Computed values

Calculations on La on Hf's site in a stack of monoclinic HfO2(010) between W(110) electrodes with 5.6 more O per nm² (2.7 Å from the electrode's outer plane at interface 1, at a site bonded to 6 O, 9.4×10¹³ per cm²) with r2SCAN meta-GGA (remark: one site in one model) yield a number of Bader electrons that the electrode gains from the defect of -0.34, a length of the La atom's shortest bond, to O of 2.21 Å and a Bader charge of the La atom of 2.02 e.
With DFT (PBEsol), we obtain for C on O's site in a stack of orthorhombic Hf0.5Zr0.5O2 between TiN(111) electrodes (1.4 Å from the electrode's outer plane at interface 1, at a site bonded to 3 Ti + 1 Zr, 6.3×10¹³ per cm²) (remark: one site in one model; the defect moves or rebonds away from this site) a number of Bader electrons that the electrode gains from the defect of -0.17 and a Bader charge of the C atom of -1.89 e.
With HSE06 hybrid DFT, we obtain for an O vacancy in a stack of amorphous HfO2 between Ti3AlC(001) electrodes (2.1 Å from the electrode's outer plane at interface 2, at a site bonded to 2 Hf + 1 Ti, 7.2×10¹³ per cm²) (remark: one site in one model; run without spin) a number of Bader electrons that the electrode gains from the defect of -0.01.
Calculations on interstitial O in a stack of monoclinic HfO2(001) between TiN(111) electrodes (7.2 Å from the electrode's outer plane at interface 1, in the monoclinic HfO2, 6.3×10¹³ per cm²) with r2SCAN meta-GGA (remark: one site in one model; the defect moves or rebonds away from this site) yield a number of Bader electrons that the electrode gains from the defect of -0.38, a Bader charge of the O atom of -1.35 e and a length of the O atom's shortest bond, to Hf of 2.06 Å.
With DFT (PBEsol), we obtain for substitutional F_O in the TiN(001)-electrode/a-ZrO2/TiN(001)-electrode stack (site coordinated to 1 Ti and 3 Zr, 2.0 Å from the electrode's surface plane at interface 1, 8.6×10¹³ cm⁻²) (remark: one site in one model; includes another atom's leaving its site) a number of Bader electrons that the electrode gains from the defect of 0.77 and a Bader charge of the F atom of -0.79 e.
With r2SCAN meta-GGA, we obtain for C_O in the Mo(110)/a-Al2O3/Mo(110) stack (distance to the outermost electrode plane 7.9 Å, interface 1, in am-Al2O3, coordination 3 Al, sheet density 8.9×10¹³ cm⁻²) (remark: one site in one model; includes another atom's leaving its site) a number of Bader electrons that the electrode gains from the defect of -0.28, a Bader charge of the C atom of -2.32 e and a length of the C atom's shortest bond, to Al of 1.91 Å.
With DFT (PBEsol), we obtain for V_O defect in a stack of a-HfO2 sandwiched between TaN(001) electrodes, with added O at an areal density of 4.8 nm⁻² (site coordinated to 2 Hf and 1 Ta, 2.0 Å from the electrode's surface plane at interface 1, 8.0×10¹³ cm⁻²) (remark: one site in one model; includes another atom's leaving its site; only metastable here) a number of Bader electrons that the electrode gains from the defect of 1.10.